Calculated properties

amorphous In-Ga oxide (In:Ga = 1:2), O atom (bonded to 2 In and 2 Ga at 1.95 to 2.39 Å), defect-free, quenched sample 3 by r2SCAN with semicore states (remark: such values missed their lab check; a learned potential made the glass) -> ¹⁷O quadrupolar coupling constant C_Q -2.49 MHz
a-Ga-Zn-O (cation ratio Ga:Zn = 2:1), O atom (bonded to 2 Ga and 1 Zn; 2.78 Å from the defect) at an O vacancy holding two H (charge +2; as one H on metal and a hydroxyl; the missing O was bonded to 2 Ga and 2 Zn; nearest metals Ga at 1.7 Å, Ga at 2.3 Å, Zn at 2.4 Å, Zn at 2.5 Å and Ga at 3.5 Å) by LAK on r2SCAN geometries (remark: such values missed their lab check; a learned potential made the glass) -> ¹⁷O quadrupolar coupling constant C_Q 4.52 MHz